| crystal | case | theory | remark | activation energy barrier, intermediate as reference [eV] | transition-state energy relative to the separated reactants [eV] | barrier for the reverse step, starting from the adsorbed products [eV] | overall energy barrier, desorption included (largest energy rise from any state to any later state) [eV] |
|---|---|---|---|---|---|---|---|
| hydroxylated low-cristobalite SiO2(101) with 4.9 non-geminal silanols per nm² | etch step (*O)SiF3 + HF(g) + H2O(g) → *OH + H2O(g) + SiF4(g) (HF breaking the last Si-O back bond, with H2O as the proton's relay; once the site has reacted with 2 HF), periodic surface cell, 1.63 nm² in area | ωB97M-V//r2SCAN+rVV10 | r2SCAN+rVV10 missed its lab check on barriers | 0.88 | -0.30 | 0.71 | 1.12 |